We ran HSE06 on VZrB4 in No. 71 (keeping the TaVB4 lattice) and found that its DOS near E_F (about ±0.2 eV) is 0.253 states/eV per atom. We ran OFR2 on TiYB4 in No. 191 (keeping the YZrB4 lattice) and found that its DOS near E_F (about ±0.2 eV) is 0.281 states/eV per atom. When CoTa5 in No. 12 is calculated with HISS, the DOS near E_F (about ±0.2 eV) is 0.513 states/eV per atom. When CuNi2PdSc4 in No. 166 is calculated with HSE06, the DOS near E_F (about ±0.2 eV) is 0.474 states/eV per atom. When Al3Rh in No. 194 (keeping the CoAl3 lattice) is calculated with LDA, the DOS near E_F (about ±0.2 eV) is 0.196 states/eV per atom. When SnTi3 in No. 223 is calculated with SCAN+rVV10 (remark: doubtful: the average over energy may be far from the value at the Fermi level itself, and can even change the other way), the DOS near E_F (about ±0.2 eV) is 1.581 states/eV per atom. When Cu5Ag in No. 123 (+0.75% axial strain in the [110] direction) is calculated with r2SCAN, the DOS near E_F (about ±0.2 eV) is 0.289 states/eV per atom, the energy relative to the unstrained structure is 0.289 meV atom⁻¹ and the tension-positive uniaxial stress is 0.605 GPa. We ran HSE06 on indium metal (In) in No. 63 (remark: doubtful: the k-mesh, or the interpolation on it, may be too coarse) and found that its DOS near E_F (about ±0.2 eV) is 0.410 states/eV per atom.